First-principles data

formula; space group; case; method; remark; result
Ba2PtPd; P21/m; (100) surface, 17.1 Å film; HSE; -; theoretical band gap 0.00 eV
TiSiO₄; Pmmm; -; LDA+U; -; theoretical band gap 1.40 eV
Cd2SnO4; Pbam; C substituting for O (5-fold site), 1 in 16; r²SCAN; -; total spin magnetic moment of the cell 2 μ_B
SnF₃; Fm3̄m; (001) surface plane, t_film = 13.0 Å; HSEsol; -; E_vac − E_CBM 4.48 eV
CuCa₂O₃; Immm; Cl replacing O (Cl_O) (next to 2 Cu), 1 in every 15 substituted; GGA-PBEsol; -; DOS within ~0.4 eV of E_F 0.156 states/eV per atom
Pb₂CsF₅; I4/mmm; (100) surface plane, t_film = 9.4 Å; r²SCAN; doubtful: the cells may differ in a second way, such as a distortion that only some of them made, so their differences needn't come from the stated change; IP 5.90 eV
Ga₃InNAs₃; Pm; neutral In-site vacancy (V_In), 32 atoms per supercell; r²SCAN; -; DOS within ~0.4 eV of E_F 0.230 states/eV per atom
AlMnSi; I4mm; (110) surface plane, t_film = 10.6 Å; r²SCAN; doubtful; magnetization M 0.27 μB/atom
Al₂GaNi₄Y; R3̄m; (112̄0) surface plane, t_film = 10.0 Å; HSE; -; DOS within ~0.2 eV of E_F 0.408 states/eV per atom
ordered CdTe₀.₅Se₀.₅; Pmc2₁; -; HSE; -; volume per atom 32.1 Å³/atom
Rh₈IrRuV₂; C2/m; -; r²SCAN; -; E_f -0.28 eV atom⁻¹
HfTiSnSe3S3; Cm; -; r²SCAN+D3(BJ); -; E_f -1.17 eV atom⁻¹